{"compound": "W(110) slab with a p(2×1) array of O adatoms in threefold-coordinated hollows (½ monolayer)", "system": "surface W atom (bonded to 2 O and 10 W, and to O and Ru of the adsorbate; 1.0 Å below the adsorbate-free surface's top heavy atom; W-O 1.98 to 2.17 Å, W-W 2.76 to 3.37 Å, W-adsorbate O 2.13 Å, W-adsorbate Ru 2.59 Å) beside reacted RuO4 (split into O2Ru (on W) and 2 × O (on W)), θ = 0.88 nm⁻²", "method": "RPBE ΔSCF on r²SCAN+rVV10 geometries", "remark": "its lab check passed, but had no case like this; other products may be lower", "core-level W 4f7/2 binding energy (from the Fermi level, calibrated to one measured line) [eV]": 32.03, "core-level W 4f7/2 binding-energy shift (relative to the substrate's own line) [eV]": 0.64}
{"compound": "amorphous HfO2 with 6.7 OH groups/nm²", "system": "W atom (in Cl5W; bonded to 5 Cl, and to O of the surface) of reacted WCl6 (split into Cl5W (on Hf and O) and Cl (on Hf)), θ = 0.84 nm⁻²", "method": "HSE06 ΔSCF on r²SCAN+rVV10 geometries", "remark": "its lab check passed, but had no case like this; one small patch, and a learned potential made the glass; its calibration, in a metal, may not carry over; other products may be lower; less sure, as electrons probably drifted into a level that the hole pulls down; functionals disagree widely; less sure for a transition metal in a compound", "core-level W 4f7/2 binding energy (from the vacuum level of the adsorbate-free surface, calibrated to one measured line) [eV]": 41.19}